First-principles data

Compound; System; Theory; Remark; Result
densified amorphous SiO2; one CO molecule, at one cell's lowest site, centred 2.56 Å from the nearest atom of the undisturbed glass, closest contact C to O 2.69 Å, at rest; r2SCAN+rVV10; the glass is a bond-switching model; "Bader charge of the molecule -0.01 e; bond length in the molecule 1.136 Å; largest displacement of an atom of the glass 0.19 Å; strain energy of the glass 0.07 eV"
bridged organosilica glass (SiCOH) with 25% CH₂ and 75% O bridges (simulated as Si₃₂C₁₆O₄₈H₃₂); one HCl molecule, lowest-energy interstitial site of one cell, centre 2.78 Å from the nearest pristine host atom, shortest contact with the host H···O 1.92 Å, static configuration; r2SCAN+rVV10; the glass is a bond-switching model; "Bader charge of the molecule -0.02 e; bond length in the molecule 1.301 Å; largest displacement of an atom of the glass 0.09 Å; strain energy of the glass 0.03 eV"
P-doped silica glass (PSG, atomic P/Si = 1/8, Si₃₂P₄O₇₄ supercell); one CO molecule, single-cell bottleneck in a ring containing 8 silicon and 8 oxygen atoms, center-to-nearest-atom distance 1.76 Å in the pristine glass, closest approach 2.41 Å between C and O, evaluated at the transition state; r2SCAN+rVV10; the glass is a bond-switching model; "Bader charge of the molecule -0.03 e; bond length in the molecule 1.141 Å; largest displacement of an atom of the glass 0.97 Å; strain energy of the glass 0.75 eV"
amorphous SiC:H dielectric whose H atomic fraction is 42% (represented by Si₄₀C₄₄H₆₀); one CO2 molecule, at the transition state in the bottleneck of one simulation cell, centered 1.73 Å from the nearest atom of the unperturbed glass, shortest contact O···H 2.02 Å; r2SCAN+rVV10; "the glass is a bond-switching model; for the intact gas, which may also react with the glass"; "Bader charge of the molecule -0.09 e; longest bond length in the molecule 1.169 Å; largest displacement of an atom of the glass 1.02 Å; strain energy of the glass 0.52 eV"
OSG network (SiCOH) of composition Si₂₇C₁₈O₄₅H₅₄ with 1.5 silicon atoms per CH3 group; one HF molecule, lowest-energy interstitial site of one cell, centre 1.47 Å from the nearest pristine host atom, shortest contact with the host H···O 1.62 Å, static configuration; r2SCAN+rVV10; the glass is a bond-switching model; "Bader charge of the molecule -0.05 e; bond length in the molecule 0.961 Å; largest displacement of an atom of the glass 1.65 Å; strain energy of the glass 0.09 eV"
Si₄O₅N₂ glass; one NO molecule, at one cell's bottleneck, in a ring of 7 Si, 3 N and 4 O atoms, centred 2.13 Å from the nearest atom of the undisturbed glass, closest contact N to O 2.39 Å, at the transition state; r2SCAN+rVV10; "a learned potential made the glass; the search can miss sites where the gas takes an electron or reacts"; "Bader charge of the molecule -0.12 e; share of the free molecule's spin that stays on it 0.94; bond length in the molecule 1.173 Å; largest displacement of an atom of the glass 0.39 Å; strain energy of the glass 0.64 eV"
a-SiCN:H with 21 at.% H (modeled as Si₄₆N₃₂C₂₆H₂₈); one triplet O2 molecule, lowest-energy interstitial site of one cell, centre 2.13 Å from the nearest pristine host atom, shortest contact with the host O···H 2.39 Å, static configuration; r2SCAN+rVV10; "the glass is a bond-switching model; bonds of the glass change; the search can miss sites where the gas takes an electron or reacts; for the intact gas, which may also react with the glass"; "Bader charge of the molecule -0.09 e; share of the free molecule's spin that stays on it 0.97; bond length in the molecule 1.231 Å; largest displacement of an atom of the glass 1.46 Å; strain energy of the glass 0.03 eV"
a-SiCN:H with 39 at.% H (modeled as Si₃₆N₂₂C₂₈H₅₄); one H2 molecule, at the saddle point for passage through one cell's bottleneck, whose centre lies 2.11 Å from the closest atom of the undistorted glass network, closest approach 1.90 Å between H and H; r2SCAN+rVV10; "the glass is a bond-switching model; what the saddle joins is unconfirmed; the top is approximate, as no saddle converged"; "Bader charge of the molecule -0.01 e; bond length in the molecule 0.744 Å; largest displacement of an atom of the glass 0.22 Å; strain energy of the glass 0.03 eV"
BPSG oxide with atomic ratios B/Si = 3/14 and P/Si = 2/14 (simulation cell Si₂₈B₆P₄O₇₅); one triplet O2 molecule, at rest in the deepest energy well of a single cell, centered 2.84 Å from the closest atom of the undisturbed matrix, with a closest O–O contact of 2.87 Å; r2SCAN+rVV10; "the glass is a bond-switching model; the search can miss sites where the gas takes an electron or reacts"; "Bader charge of the molecule -0.02 e; share of the free molecule's spin that stays on it 0.99; bond length in the molecule 1.224 Å; largest displacement of an atom of the glass 1.07 Å; strain energy of the glass 0.04 eV; strain energy that stays once the gas is removed 0.04 eV"
organosilicate glass (SiCOH) with one methyl group to each Si (modelled as Si22C22O33H66); one CO molecule, at one cell's lowest site, centred 2.31 Å from the nearest atom of the undisturbed glass, closest contact O to H 2.62 Å, at rest; r2SCAN+rVV10; the glass is a bond-switching model; "Bader charge of the molecule -0.02 e; bond length in the molecule 1.138 Å; largest displacement of an atom of the glass 1.72 Å; strain energy of the glass 0.03 eV"
organosilicate glass (SiCOH) with one methyl group to three Si (modelled as Si30C10O55H30); one H2 molecule, at one cell's lowest site, centred 2.82 Å from the nearest atom of the undisturbed glass, closest contact H to H 2.76 Å, at rest; r2SCAN+rVV10; the glass is a bond-switching model; "Bader charge of the molecule 0.00 e; bond length in the molecule 0.746 Å; largest displacement of an atom of the glass 0.05 Å; strain energy of the glass 0.00 eV"
HfO₂ glass; one H2 molecule, single-cell bottleneck in a ring containing 5 hafnium and 5 oxygen atoms, center-to-nearest-atom distance 0.88 Å in the pristine glass, closest approach 1.74 Å between H and O, evaluated at the transition state; r2SCAN+rVV10; "a learned potential made the glass; bonds of the glass change; for the intact gas, which may also react with the glass"; "Bader charge of the molecule -0.01 e; bond length in the molecule 0.769 Å; largest displacement of an atom of the glass 1.42 Å; strain energy of the glass 0.64 eV"
hydrogenated amorphous silicon, with 10% H (modelled as H12Si108); one CO2 molecule, at one cell's lowest site, centred 2.53 Å from the nearest atom of the undisturbed glass, closest contact O to H 2.52 Å, at rest; r2SCAN+rVV10; "a learned potential made the glass; for the intact gas, which may also react with the glass"; "Bader charge of the molecule -0.09 e; longest bond length in the molecule 1.169 Å; largest displacement of an atom of the glass 0.08 Å; strain energy of the glass 0.02 eV"
amorphous SiOCN (hydrogen content 11 at.%, cell composition Si₄₀O₄₀N₁₈C₁₀H₁₄); one triplet O2 molecule, lowest-energy interstitial site of one cell, centre 2.95 Å from the nearest pristine host atom, shortest contact with the host O···H 2.54 Å, static configuration; r2SCAN+rVV10; "the glass is a bond-switching model; the search can miss sites where the gas takes an electron or reacts"; "Bader charge of the molecule -0.03 e; share of the free molecule's spin that stays on it 0.99; bond length in the molecule 1.225 Å; largest displacement of an atom of the glass 0.15 Å; strain energy of the glass 0.00 eV"
amorphous SiO₂ with one OH group per six Si atoms (Si₃₆O₇₅H₆ model); one CO molecule, bottleneck in one amorphous cell, ringed by 12 Si and 12 O atoms, centred 0.5 Å from the closest atom of the unperturbed matrix, shortest contact d(C–H) = 2.50 Å, at the TS; r2SCAN+rVV10; "the glass is a bond-switching model; the top is approximate, as no saddle converged"; "Bader charge of the molecule 0.00 e; bond length in the molecule 1.135 Å; largest displacement of an atom of the glass 3.12 Å; strain energy of the glass 0.74 eV"